First-principles data

[PBE+U] MgTl2NiF7 [Imma]: max. atomic spin moment m_s = 1.830 μB
[DFT (PBEsol)] Ta2O5 (tantalum pentoxide) [Pmm2], +1% (001) biaxial strain: strain energy = 2.745 meV/atom, direction-averaged in-plane stress σ_ip (positive for tension) = 3.902 GPa